DFT results

a-SiO$_2$, 1.4 free OH per square nanometre, ligand transfer O* + SOF2 → O-SOF* + F*, which hands F to a top Si atom (originally bonded to 4 O), surface area of 1.45 nm² per cell; transition-state theory on ωB97M-V//r²SCAN+rVV10 (remark: not checked against measurements; one patch of a glass that a learned potential made; the site is in a strained three-membered ring; the surface is metastable, as it has a lower form); log10 r (r in s⁻¹ per free site) from the gas phase at 1 Torr, 150 °C -12.0; log10 r (r in s⁻¹ per free site) from the gas phase at 1 Torr, 250 °C -9.6; log10 r (r in s⁻¹ per free site) from the gas phase at 1 Torr, 350 °C -7.9; log10 k (k in s⁻¹) at 150 °C, starting from the adsorbed state -5.8; log10 k (k in s⁻¹) at 250 °C, starting from the adsorbed state -2.4; log10 k (k in s⁻¹) at 350 °C, starting from the adsorbed state -0.1
hydrogen-terminated germanium (110) with one Ge-H bond per top-layer atom, etch step (*Ge)(*GeH)2GeF + H2O(g) → (*GeH)2GeF(OH) + *GeH (H2O breaking the Ge-Ge back bond), simulation cell of 1.36 nm²; transition-state theory on HSE06-D3(BJ)//r²SCAN+rVV10 with a ωB97M-V cluster correction (remark: r2SCAN+rVV10 missed its lab check on barriers); log₁₀ of the barrier-crossing rate (s⁻¹ per free site) from the gas phase at 25 °C and 1 Torr -18.7; log₁₀ of the barrier-crossing rate (s⁻¹ per free site) from the gas phase at 250 °C and 1 Torr -9.7; log₁₀ of the barrier-crossing rate (s⁻¹ per free site) from the gas phase at 600 °C and 1 Torr -4.7; log₁₀ of the surface reaction rate constant k (s⁻¹) from the adsorbed state at 25 °C -13.5; log₁₀ of the surface reaction rate constant k (s⁻¹) from the adsorbed state at 250 °C -3.0
Si(100)-(2×1), with one OH and one H on each dimer, and every OH on the same side of the row, reaction O-H* + Si2Cl6 → O-Si(SiCl3)Cl2* + HCl (first ligand exchange; SiCl3 = trichlorosilyl), 1.18 nm² cell; transition-state theory on RPBE//r²SCAN+rVV10 (remark: r2SCAN+rVV10 missed its lab check on barriers; a higher saddle may lie on the way; a lower path may exist); log10 of the barrier-crossing rate in s⁻¹ per vacant site from the gas phase at 100 °C and 1 Torr -18.6; log10 of the barrier-crossing rate in s⁻¹ per vacant site from the gas phase at 200 °C and 1 Torr -14.9; log10 of the barrier-crossing rate in s⁻¹ per vacant site from the gas phase at 300 °C and 1 Torr -12.4; log10 of the barrier-crossing rate in s⁻¹ per vacant site from the gas phase at 400 °C and 1 Torr -10.7